Calculated properties

HSE06 run on free-standing 2H-WS2 monolayer with an adsorbed Cs atom (remark: a further charge may be stable) finished: q at E_F = E_VBM + E_g/2 = 1 e, highest thermodynamically stable charge state = 1 e, lowest stable charge state = 0.00 e
rev-vdW-DF2 run on an adatom of Cl on free-standing monolayer PdS2 (pentagonal) finished: q at E_F = E_VBM + E_g/2 = 0.00 e
rev-vdW-DF2 run on substitutional defect Pd_Se in an unsupported 2H-WSe2 sheet one monolayer thick finished: q at E_F = E_VBM + E_g/2 = 0.00 e
dielectric-dependent range-separated hybrid r2SCAN run on O2-for-S substitution in a free-standing octahedral (1T) SnS2 monolayer finished: q at E_F = E_VBM + E_g/2 = 0.00 e, highest thermodynamically stable charge state = 2 e, lowest stable charge state = 0.00 e
dielectric-dependent range-separated hybrid r2SCAN run on adatom of H on free-standing monolayer MoS2 (2H) under 4% biaxial tension finished: q at E_F = E_VBM + E_g/2 = 1 e, highest thermodynamically stable charge state = 1 e, lowest stable charge state = 0.00 e
dielectric-dependent range-separated hybrid r2SCAN run on Bi_Se in free-standing monolayer InSe finished: q at E_F = E_VBM + E_g/2 = -1 e, highest thermodynamically stable charge state = 1 e, lowest stable charge state = -1 e
HSE06 run on free-standing monolayer h-BN hosting Zn at one B site beside one missing N atom finished: q at E_F = E_VBM + E_g/2 = 0.00 e, highest thermodynamically stable charge state = 0.00 e, lowest stable charge state = -1 e
rev-vdW-DF2 run on Y_Hf defect in a free-standing 1T-HfS2 monolayer finished: q at E_F = E_VBM + E_g/2 = -1 e
dielectric-dependent range-separated hybrid r2SCAN run on vanadium on Mo's site beside a vacancy of Se in free-standing monolayer 2H-MoSe2 finished: q at E_F = E_VBM + E_g/2 = -1 e, highest thermodynamically stable charge state = 1 e, lowest stable charge state = -1 e
HSE06 run on Cr on Zr's site in free-standing monolayer 1T-ZrSe2 finished: q at E_F = E_VBM + E_g/2 = -1 e, highest thermodynamically stable charge state = 0.00 e, lowest stable charge state = -1 e
rev-vdW-DF2 run on substitutional defect Cu_Mo in an unsupported 2H-MoTe2 sheet one monolayer thick finished: q at E_F = E_VBM + E_g/2 = 0.00 e
rev-vdW-DF2 run on I replacing one P atom in isolated phosphorene finished: q at E_F = E_VBM + E_g/2 = 0.00 e